{"compound": "MgF2", "space_group": "Pbcn", "lab value": "MgF2 (P42/mnm): size of the birefringence = 0.012 (single crystal, at 589.3 nm); MgF2 (tetragonal, P42/mnm): refractive index = 1.38 (anisotropic)", "method": "r2SCAN, of the electrons alone, at long wavelengths", "refractive index": 1.402, "birefringence": 0.010}
{"compound": "TlReO4", "space_group": "Cmc21", "method": "r2SCAN, of the electrons alone, at long wavelengths", "refractive index": 1.819, "birefringence": 0.022}
{"compound": "α-calcium pentafluoroaluminate", "method": "r2SCAN, of the electrons alone, at long wavelengths", "refractive index": 1.399, "birefringence": 0.005}
{"compound": "monoclinic SrTiGeO₅", "space_group": "P2₁/c, no. 14", "method": "r2SCAN, of the electrons alone, at long wavelengths", "refractive index": 2.052, "birefringence": 0.166}